First-principles data

The point defect Bi_Pt (next to 3 Se and 3 Te) in a sheet of Pt3Se4Te2 (1 in 9) was studied in r²SCAN, where its cell spin magnetic moment equals 1 μ_B and its largest local spin magnetic moment μ_spin equals 0.115 μ_B.
The point defect V_Co⁰ in BaCoF6 (space group R-3m) (32-atom cell) was studied in r²SCAN (remark: doubtful: the run may have ended in a false, metastable or unconverged electronic or spin state), where its cell spin magnetic moment equals 7 μ_B and its largest local spin magnetic moment μ_spin equals 1.171 μ_B.